1. (11-20)-oriented rhombohedral LuYO3 surface [R3c], 5.7-Å-thick slab: r2SCAN+D3(BJ) electron affinity χ 1.7 eV
2. (110)-oriented tetragonal InRh8 surface [I4/mmm], 11.5-Å-thick slab: r2SCAN+rVV10 (remark: doubtful: it includes the strain energy of another functional's geometry) specific surface energy 2.9 J/m²
3. zircon-type yttrium orthovanadate, Y-site K (K_Y), 1 out of 6: PBEsol (remark: doubtful: the moment doesn't fit the electron count, so bands are partly filled on this k-mesh) cell spin magnetic moment 0.589 μ_B, highest spin magnetic moment among all atomic sites 0.054 μ_B
4. La3Ru2Sn7 [P2/m], neutral La interstitial, 24-atom cell, from the pure elements: HSE06 (remark: doubtful: it includes the strain energy of another functional's geometry) formation energy E_f 3.1 eV